crystal; space group; method; anisotropic Eliashberg T_c [K]
CaLaHg4; P6/mmm; anisotropic Eliashberg theory in PBEsol; 0.8
cubic Mg2CoH6; Fm-3m; anisotropic Eliashberg theory in PBEsol; 18.4
tetragonal NaLi4; I4/mmm; anisotropic Eliashberg theory in PBEsol; 0.1
BaPtCd2; Cmcm; anisotropic Eliashberg theory in PBEsol; 0.2
Pt3Bi2; R-3m; anisotropic Eliashberg theory in PBEsol; 0.0
orthorhombic ZrTiN; Cmmm; anisotropic Eliashberg theory in PBEsol; 0.8
rock-salt yttrium monoxide; -; anisotropic Eliashberg theory in PBEsol; 14.2
tetragonal SrLa3Te2; I4mm; anisotropic Eliashberg theory in PBEsol; 1.4
tetragonal Y4SiS3; I4/mmm; anisotropic Eliashberg theory in PBEsol; 0.0
tetragonal MgHfSb; I4/mmm; anisotropic Eliashberg theory in PBEsol; 0.0
cubic PtSbSe; P2_13; anisotropic Eliashberg theory in PBEsol; 0.8
rhombohedral Ti3N2H2; R-3m; anisotropic Eliashberg theory in PBEsol; 0.5
orthorhombic CaPdAlSi; Cmcm; anisotropic Eliashberg theory in PBEsol; 0.9
PdPtAuH; I4mm; anisotropic Eliashberg theory in PBEsol; 0.0
hexagonal HgSn7; P6/mmm; anisotropic Eliashberg theory in PBEsol; 3.7
orthorhombic La2RhN3; Immm; anisotropic Eliashberg theory in PBEsol; 0.0